* B2 osmium monosilicide: vdW-DF-cx density of states within about 0.4 eV of the Fermi energy 0.155 states/eV per atom
* HfTa$_2$Nb$_2$C$_5$ [C2/m], neutral missing C atom (next to 1 Hf, 3 Nb and 2 Ta), 30-atom supercell: GGA-PBEsol density of states within about 0.4 eV of the Fermi energy 0.333 states/eV per atom
* ordered W$_{0.375}$Mo$_{0.625}$ [Pmm2], Nb-for-Mo substitution (site 3 of 5), 1 of 20 replaced: GGA-PBEsol density of states within about 0.4 eV of the Fermi energy 0.559 states/eV per atom
* Ti$_6$NbBi [Amm2]: r2SCAN+SOC density of states within about 0.4 eV of the Fermi energy 1.126 states/eV per atom
* Ta$_2$ZnBr$_2$Cl$_4$ [C2/m]: rev-vdW-DF2 (remark: doubtful: the average over energy may be far from the value at the Fermi level itself, and can even change the other way) density of states within about 0.4 eV of the Fermi energy 0.336 states/eV per atom
* Al4NPAs2 [Pmm2], neutral As vacancy, 32-atom cell: r²SCAN density of states within about 0.4 eV of the Fermi energy 0.112 states/eV per atom
* CaIn2Ga2 [I4/mmm], neutral Ca interstitial, 25-atom cell: r²SCAN density of states within about 0.4 eV of the Fermi energy 0.365 states/eV per atom
* Hf2VCN2 [P3m1], Ta substituting for Hf (next to 6 N), 1 in 8: HSE (remark: doubtful: the cells may differ in a second way, such as a distortion that only some of them made, so their differences needn't come from the stated change) density of states within about 0.4 eV of the Fermi energy 0.267 states/eV per atom
* Sc2AgGa [Fm-3m]: N12 density of states within about 0.4 eV of the Fermi energy 0.820 states/eV per atom
* Nb5Mo3 [P4/mmm], neutral Mo vacancy (site 2 of 2), 32-atom cell: HSE density of states within about 0.4 eV of the Fermi energy 0.728 states/eV per atom
* Ta$_2$V$_3$W [R$\bar{3}$m]: vdW-DF3-opt2 (remark: doubtful: the average over energy may be far from the value at the Fermi level itself, and can even change the other way) density of states within about 0.4 eV of the Fermi energy 0.757 states/eV per atom
* B20 PtAl [P213], Mo substituting for Al, 1 in 16: r²SCAN density of states within about 0.4 eV of the Fermi energy 0.249 states/eV per atom, spin polarization near the Fermi level 30.70 %, largest single-site spin moment (m$_{max}$) 1.236 μB
* Cd4SnSe5 [C2/m], Zn substituting for Cd (site 1 of 2), 1 in 12: r²SCAN density of states within about 0.4 eV of the Fermi energy 0.097 states/eV per atom
* Y$_3$Pd$_2$ [P4/mbm], neutral Y interstitial, 30-atom supercell: MS-B86bl (remark: doubtful: a label or description may not fit the structure that was computed) density of states within about 0.4 eV of the Fermi energy 0.920 states/eV per atom
* ZrPdAs [P31m], neutral Pd antisite on the Zr site, 27-atom supercell: r²SCAN density of states within about 0.4 eV of the Fermi energy 0.458 states/eV per atom
* Al (aluminum) [I4/mmm], Cd substitutional, 1 of 36 replaced: DFT-LDA density of states within about 0.4 eV of the Fermi energy 0.412 states/eV per atom
* TaRuCu2 [I4/mmm]: HSE density of states within about 0.4 eV of the Fermi energy 0.288 states/eV per atom
* La$_4$SbP$_2$Se [P2/m], neutral Se antisite on the P site (site 1 of 2), 32-atom supercell: HSE density of states within about 0.4 eV of the Fermi energy 0.280 states/eV per atom
* T′-La2CuO4 [I4/mmm], P substituting for O (4-fold site), 1 in 20: r²SCAN density of states within about 0.4 eV of the Fermi energy 0.087 states/eV per atom
* La$_2$Ag$_3$Zn$_4$In [P$\bar{4}$m2]: PBEsol+D3(BJ) density of states within about 0.4 eV of the Fermi energy 0.697 states/eV per atom
* Ge5Si2C [Pm], neutral Ge-on-C antisite, 32-atom cell: r2SCAN+rVV10+SOC density of states within about 0.4 eV of the Fermi energy 0.056 states/eV per atom
* Ti$_2$FePt$_2$CuAl$_2$ [P$\bar{4}$m2], neutral Ti antisite on the Al site, 32-atom supercell: r²SCAN density of states within about 0.4 eV of the Fermi energy 0.493 states/eV per atom, spin polarization near the Fermi level 8.26 %, total spin magnetic moment of the cell 6.266 μB, largest single-site spin moment (m$_{max}$) 2.156 μB
* PtNi$_3$Al$_4$ [I4/mmm]: GGA-PBEsol density of states within about 0.4 eV of the Fermi energy 0.438 states/eV per atom
* Mn2PtAg [F222]: optB86b-vdW density of states within about 0.4 eV of the Fermi energy 0.680 states/eV per atom, spin polarization near the Fermi level -42.80 %, largest single-site spin moment (m$_{max}$) 3.765 μB
* YCo$_2$Si$_2$ [I4/mmm], Fe-for-Co substitution, Fe doping level: 25%: r²SCAN density of states within about 0.4 eV of the Fermi energy 0.477 states/eV per atom
* Sc$_4$PdGa$_3$ [P4/mmm], neutral Sc antisite on the Ga site (site 2 of 2), 32-atom supercell: HSE density of states within about 0.4 eV of the Fermi energy 0.510 states/eV per atom
* Nb$_5$Si$_3$ (pentaniobium trisilicide) [Fmmm], Mg-for-Nb substitution (11-fold site), 1 of 20 replaced: HISS density of states within about 0.4 eV of the Fermi energy 0.260 states/eV per atom
* Ta2NbMo2S10 [P1], N substituting for S (site 5 of 10), 1 in 20: r2SCAN+D3(BJ) density of states within about 0.4 eV of the Fermi energy 0.314 states/eV per atom
* RuAuZn2 [P4/mmm], neutral Au-on-Ru antisite, 32-atom cell: GGA-PBEsol density of states within about 0.4 eV of the Fermi energy 0.363 states/eV per atom
* Ru3CuAl6 [C2], Fe substituting for Cu, 1 in 4: GGA-PBEsol density of states within about 0.4 eV of the Fermi energy 0.344 states/eV per atom
* Sr$_2$IrGe [R3m], Ni-for-Ir substitution, Ni doping level: 14.3%: r²SCAN density of states within about 0.4 eV of the Fermi energy 0.764 states/eV per atom
* ordered Ta$_{0.25}$Nb$_{0.75}$PtSi [Pm]: OFR2 density of states within about 0.4 eV of the Fermi energy 0.548 states/eV per atom